Cu₂ZnSiSe₂Te₂ in Fmm2 / HSE / calculated lowest direct band-gap energy E_dir: 1.044 eV
Ga2AlP3 in C222, on the lattice of Ga2AlAs3 / HSE / calculated lowest direct band-gap energy E_dir: 2.139 eV
chalcopyrite MgSnP₂ / LAK / calculated lowest direct band-gap energy E_dir: 2.205 eV
LaLuCu₂O₂Se₂ in P4mm, biaxial ε∥ = +2%, (100) plane / HSE / calculated lowest direct band-gap energy E_dir: 1.917 eV
NaLi₂BiBr₆ in R3̄, biaxial ε∥ = +0.75%, (0001) plane / HISS+SOC / calculated lowest direct band-gap energy E_dir: 3.603 eV
NbIrPb in F4̄3m, keeping the NbIrSn lattice / GW (G0W0@PBEsol) / calculated lowest direct band-gap energy E_dir: 1.883 eV
LiPbNO in R3m, keeping the LiGeNO lattice / HSE / calculated lowest direct band-gap energy E_dir: 1.125 eV
ordered Mg₀.₈Zn₀.₂S₀.₆Se₀.₄ in R3m / HSEsol / calculated lowest direct band-gap energy E_dir: 3.204 eV / directional harmonic mean hole mass ⟨1/mh*⟩⁻¹: 0.462 m_0